DFT results

Compound & Case & Functional & Remark & Result \\
\hline
zinc on the hafnium site near the interface of a-HfO$_2$ on a-InGa$_3$Zn$_2$O$_8$ & d = 0.1 Å from interface 1 into a-InGa$_3$Zn$_2$O$_8$, local coordination 6 × O & HSE & one site in one model; a metastable level; includes a wider rearrangement of the stack; not converged with the cell's size; this method missed its lab check & transition level above valence band of amorphous InGa3Zn2O8 (0/-1) 1.79 eV; transition level below conduction band of amorphous InGa3Zn2O8 (0/-1) 1.08 eV; transition level above valence band of amorphous HfO2 (0/-1) 1.23 eV; transition level below conduction band of amorphous HfO2 (0/-1) 4.33 eV \\
bare GaAs(110) slab & etch step (*As)2(*AsH)GaBr → the surface without it + GaBr(g) (GaBr leaving; once the site has reacted with 1 HBr), cell area 1.35 nm² & r²SCAN+rVV10 & a structure isn't fully relaxed; it's only for a move to another site; the saddle may be that of another motion & change in the cell's outward dipole (at the transition state, from the surface before the step) 0.08 e Å \\
one He atom on free-standing graphene with a divacancy rebuilt as three pentagons and three heptagons & - & r²SCAN+rVV10 & - & zero-point correction to the energy relative to the free gas (at the transition state for passing through) 0.172 eV \\
decomposition of surface-bound NH$_2$NH to surface-bound NHNH and hydrogen adatom on Ir(100) & - & r²SCAN+rVV10//rev-vdW-DF2 & the same calculation in rev-vdW-DF2 missed its lab check & activation barrier from the adsorbed reactant 0.71 eV \\
amorphous Ga-Zn mixed oxide with a molar Ga-to-Zn ratio of 2:1 & O atom (bonded to 3 Ga and 1 Zn at 1.90 to 2.05 Å), pristine, quenched model 4 & r²SCAN & such values missed their lab check; a learned potential made the glass & quadrupole coupling C_Q of ¹⁷O 1.99 MHz; field-gradient asymmetry η 0.70 \\
α-cristobalite SiO$_2$(101) surface with 4.9 single silanol groups per nm² & surface O atom (bonded to Si, and to Sb of the adsorbate; 0.3 Å below the adsorbate-free surface's top heavy atom) beside the adsorbed product of the step O-H* + Sb(OEt)3 → O-Sb(OEt)2* + EtOH, coverage 0.61 × 10¹⁴ cm⁻² & HSE06 ΔSCF on r²SCAN+rVV10 geometries & its lab check passed, but had no case like this; the product may have lower forms; less sure, as electrons probably drifted into a level that the hole pulls down & core-level O 1s binding energy (from the vacuum level of the adsorbate-free surface, calibrated to one measured line) 536.97 eV; core-level O 1s binding-energy shift (relative to the substrate's own line) -0.98 eV \\
interface model of orthorhombic Hf$_{0.5}$Zr$_{0.5}$O$_2$(100) on a-SiO$_2$ & O atom (bonded to 1 Si at 1.64 Å, 1 Zr at 2.18 Å and 1 Hf at 2.35 Å; 3.9 Å from the defect's centre; 0.3 Å into the orthorhombic Hf0.5Zr0.5O2 from the interface) at an O vacancy with added 2 H (charge -2; 0.1 Å into the amorphous SiO2 from the interface) in a stack & r²SCAN ΔSCF on HSE06 geometries & atoms' shifts narrowly missed their lab check; one small model of the interface; the alloy is an ordered stand-in & core-level O 1s binding-energy shift (relative to the same atom without the defect) -0.45 eV \\
interstitial H near the interface of HfO2 on GaN(0001) & 2.4 Å into the GaN from interface 2, the N face, (000-1), of GaN against HfO2, bonded to 1 N at charge +1, bonded to 3 Ga at charge -1 & HISS & one site in one model; a metastable level in HSE06; the same calculation in HSE06 missed its lab check & transition level above valence band of GaN (0/-1) 1.83 eV \\